Calculated properties

| crystal | space group | system | theory | remark | result |
|---|---|---|---|---|---|
| the reaction Ru(CH2CHCHCH2)(PhEt)* → Ru(CH2CHCHCH2)* + PhEt* on Ru(10-15) precovered with 11.8 H per nm² | - | 1.69 nm² cell, PhEt: ethylbenzene | harmonic transition-state theory on RPBE//rev-vdW-DF2 | may be too fast, as any rise to the separated fragments isn't counted | log10(reaction probability per collision from the gas) at 300 °C, site blocking by the layer ignored -7.0 |
| ordered Ga₀.₅Al₀.₅Sb | P4̄m2, tetragonal | Pt_Ga center, ordered alloy | HSE06 | - | Pt–Sb nearest-neighbour bond length for charge -2 2.58 Å; off-centre displacement of the Pt atom at charge -2 0.07 Å |
| N diffusion toward the bulk at the Mo(100) surface | - | 5.0 at./nm² of adsorbed N (4 per simulation cell), weakest-bound atom migrating from the shallower (≤ 2.15 Å) to the deeper (2.15–4.3 Å) subsurface region, most stable site in each, others as surface spectators | rev-vdW-DF2 | not checked against measurements | overall barrier height excluding zero-point energy 1.74 eV; barrier zero-point correction ΔZPE -0.02 eV; prefactor of the rate constant at 300 °C 6.6e+12 s⁻¹ |
| ordered Hf₀.₅Zr₀.₅O₂ | Pc, monoclinic | C_O–W_Hf pair, ordered alloy, ground-state structure in each charge state | DD-r2SCAN | not checked against measurements | P_min (q = 0), lowest principal value of the elastic dipole tensor Pij (P > 0 for expansion) -4.5 eV; median of the three elastic dipole tensor eigenvalues for the defect with charge 0 (positive when the crystal tends to expand) -0.6 eV; P1 in the 0 charge state (elastic dipole principal values ordered P1 ≥ P2 ≥ P3, positive for dilatation of the crystal) 4.0 eV |